Nb2Se3S, sheet, +1.5% biaxial strain in its plane; PBEsol; average nearest-neighbor distance 2.524 angstrom; thickness excluding van der Waals radii 3.366 angstrom; shortest center-to-vertex distance in the Se coordination polyhedron 2.593 angstrom; longest Se–neighbour distance in the first coordination sphere 2.618 angstrom
Fe2AlO4 (Imma, orthorhombic); SevenNet-0 (machine-learned potential) (remark: not the ground state); volume per atom 10.7 Å^3/atom
TiSiO4 (Pmma), +0.75% biaxial strain in the (001) plane; PBE (remark: doubtful); m_e* 1.38 m_e
AgInPCl (P3m1, trigonal), (10-10)-plane biaxial strain: +4.5%; PET-OMAD-S+D3(BJ) (machine-learned potential); minimum optical phonon frequency ω_min at the Γ point (imaginary modes negative) 28.46 cm-1